Q: What does B3LYP-D4/C-PCM with no outer waters give for the water-solvated [MoCl2(OH)(H2O)3] complex (octahedral coordination, spin quartet)?
A: The r(O–H) for the most positive H is 0.973 Å, the vibrational ZPE is 233.0 kJ mol⁻¹ and the coordination number of molybdenum is 6.

Task: estimate the B3LYP-D4/C-PCM with no outer waters result for C2H8O7P2(aq) (singlet, closed by a hydrogen bond from an acidic OH to another of its oxygens, protonated at alcohol O and phosphoryl O ×4; ligand, in any protonation state: 1-hydroxyethane-1,1-diphosphonate).
Answer: r(O–H) for the most positive H 0.976 Å and vibrational ZPE 336.8 kJ mol⁻¹

Task: estimate the B3LYP-D4/C-PCM with no outer waters result for aqueous [Ru(C10H8N2)(H2O)4]³⁺ (octahedral, doublet, ligand bound by 2 ring N; ligand, in any protonation state: 2,2′-bipyridine).
Answer: r(O–H) for the most positive H 0.974 Å, vibrational ZPE 699.6 kJ mol⁻¹ and coordination number of ruthenium 6

Q: What does B3LYP-D4/C-PCM with no outer waters give for [In(CH3N5)(OH)(H2O)4]²⁺(aq) (octahedral, singlet, ligand bound by 1 ring N, protonated at ring N; ligand, in any protonation state: 5-aminotetrazolate)?
A: The r(O–H) for the most positive H is 0.974 Å, the vibrational ZPE is 463.8 kJ mol⁻¹ and the coordination number of indium is 6.

Task: estimate the B3LYP-D4/C-PCM with no outer waters result for the [Cr(NH3)(H2O)5]³⁺ complex in water (octahedral coordination, spin quartet).
Answer: r(O–H) for the most positive H 0.975 Å, vibrational ZPE 435.6 kJ mol⁻¹ and coordination number of chromium 6

Q: What does B3LYP-D4/C-PCM with no outer waters give for [SnCl2(OH)4]²⁻(aq) (singlet state, octahedral geometry)?
A: The r(O–H) for the most positive H is 0.969 Å, the vibrational ZPE is 138.2 kJ mol⁻¹ and the coordination number of tin is 6.

Q: What does B3LYP-D4/C-PCM with no outer waters give for VOF3(H2O)⁻ (aq) (distorted trigonal bipyramidal, doublet)?
A: The r(O–H) for the most positive H is 0.972 Å, the vibrational ZPE is 87.5 kJ mol⁻¹ and the coordination number of vanadium is 5.

Task: estimate the B3LYP-D4/C-PCM with no outer waters result for the water-solvated [Mn(HO2)2(H2O2)(OH)(H2O)2] complex (octahedral, quintet, ligand bound by 2 O and 1 OH, protonated at O ×3 and coordinated O; ligand, in any protonation state: peroxide).
Answer: r(O–H) for the most positive H 0.973 Å, vibrational ZPE 327.0 kJ mol⁻¹ and coordination number of manganese 6